According to DFT-r2SCAN, tetragonal Ba₂Sn₅Ge [No. 107] has an electronic density of states N(E_F) with SO coupling of 0.41 per eV per atom.

According to DFT-r2SCAN, Ba2Au3Ga6 [P-62m] has a hyperbolic window width of 0.00 eV and a ⟨ε_2^inter⟩ (800–2500 nm) of 47.

According to r²SCAN+rVV10 shifted to the HSE06 gap, rhombohedral C₉H₁₈AgClN₆S₃ [No. 161] has an ordinary index n_o at 589 nm (E ⊥ c) of 1.87 and a refractive index n in the crystallographic c direction at λ = 589 nm of 1.86.

At the DFT-r2SCAN level, orthorhombic CuZn₆Ga₂ [No. 71] shows an electron occupation of the 4p subshell per gallium atom of 3.5 and an E_F-referenced center of mass of the occupied Ga 4p partial DOS of -3.07 eV.